Compound  Space group  Method  Remark  Calculated minimum direct energy gap [eV]
HgN$_{2}$  C2/m, monoclinic  DFT-PBEsol  doubtful  1.126